Simulation summary

a cluster of 5 Pt atoms on the bare RuO2(110) surface (lowest in energy among the heaped or upright isomers) was studied in PBEsol (remark: the slab's magnetism may be an artefact), where its minimum Pt–Pt distance within the cluster equals 2.54 Å, its closest contact with a surface O atom equals 1.97 Å, its cluster net charge from Bader analysis equals 0.95 e, its Hirshfeld-partitioned net spin moment on the supported cluster equals 0.0 μ_B and its cluster–support adhesion energy, E_adh (gas-phase cluster fixed in the adsorbed geometry as reference, positive for binding) equals 9.13 eV.